Task: estimate the r2SCAN+rVV10 result for FeCrTe4 in P2/m, monoclinic.
Answer: electronic density of states at the Fermi level N(EF) 0.40 per eV per atom

Task: estimate the DFT (r2SCAN) result for Sr2Mg3ZnSn4 in P-4m2.
Answer: electronic density of states at the Fermi level N(EF) 0.18 per eV per atom

Q: What does DFT (r2SCAN) give for Sc11Ni4Cu9 in Cmmm, orthorhombic?
A: The electronic density of states at the Fermi level N(EF) is 0.67 per eV per atom.

Q: What does DFT (r2SCAN) give for ErNiGe in Pnma, orthorhombic?
A: The electronic density of states at the Fermi level N(EF) is 0.51 per eV per atom.

Q: What does DFT (r2SCAN) give for VFe14Al in Cmmm, orthorhombic?
A: The electronic density of states at the Fermi level N(EF) is 0.54 per eV per atom.

Task: estimate the DFT (r2SCAN) result for Sc3Mn7B2 in R-3m, rhombohedral.
Answer: electronic density of states at the Fermi level N(EF) 0.61 per eV per atom

Task: estimate the r2SCAN+U result for Sr3Fe2OsO9 in P-3m1, trigonal.
Answer: electronic density of states at the Fermi level N(EF) 0.30 per eV per atom

Task: estimate the DFT (r2SCAN) result for GdIr2B2 in Fddd, orthorhombic.
Answer: electronic density of states at the Fermi level N(EF) 0.44 per eV per atom

Task: estimate the r2SCAN+rVV10 result for Ge2AsTe6 in C2/c, monoclinic.
Answer: electronic density of states at the Fermi level N(EF) 0.42 per eV per atom

Q: What does DFT (r2SCAN) give for Y6Au5Ga in Immm, orthorhombic?
A: The electronic density of states at the Fermi level N(EF) is 0.51 per eV per atom.

Task: estimate the DFT (r2SCAN) result for YRhCuSi2 in I-4m2, tetragonal.
Answer: electronic density of states at the Fermi level N(EF) 0.60 per eV per atom

Q: What does DFT (r2SCAN) give for Pt5CdAs in P4/mmm?
A: The electronic density of states at the Fermi level N(EF) is 0.41 per eV per atom.

Q: What does DFT (r2SCAN) give for PaBe13 in Fm-3c, cubic?
A: The electronic density of states at the Fermi level N(EF) is 0.30 per eV per atom.

Q: What does DFT (r2SCAN) give for Ti4C3 in R-3m?
A: The electronic density of states at the Fermi level N(EF) is 0.38 per eV per atom.

Q: What does DFT (r2SCAN) give for NiRu2Ir3 in C2/m, monoclinic?
A: The electronic density of states at the Fermi level N(EF) is 0.87 per eV per atom.

Task: estimate the DFT (r2SCAN) result for ScIr5Ga4 in P4/mmm, tetragonal.
Answer: electronic density of states at the Fermi level N(EF) 0.25 per eV per atom

Task: estimate the DFT (r2SCAN) result for PtAu2Sn4 in C2/m.
Answer: electronic density of states at the Fermi level N(EF) 0.33 per eV per atom

Q: What does DFT (r2SCAN) give for Hf2PdZn3 in Fmmm, orthorhombic?
A: The electronic density of states at the Fermi level N(EF) is 0.73 per eV per atom.

Task: estimate the DFT (r2SCAN) result for Mg5Al9 in R-3m.
Answer: electronic density of states at the Fermi level N(EF) 0.38 per eV per atom

Q: What does DFT (r2SCAN) give for RhPdGe in F-43m?
A: The electronic density of states at the Fermi level N(EF) is 0.42 per eV per atom.

Q: What does DFT (r2SCAN) give for YW2Si2C in P4/mmm, tetragonal?
A: The electronic density of states at the Fermi level N(EF) is 0.37 per eV per atom.

Q: What does DFT (r2SCAN) give for YScTa2Ge2 in P4mm?
A: The electronic density of states at the Fermi level N(EF) is 0.36 per eV per atom.

Task: estimate the DFT (r2SCAN) result for Ba4Ru3O10 in I4/mmm.
Answer: electronic density of states at the Fermi level N(EF) 0.19 per eV per atom

Q: What does DFT (r2SCAN) give for Ni15GaAl4 in P4/mmm?
A: The electronic density of states at the Fermi level N(EF) is 0.51 per eV per atom.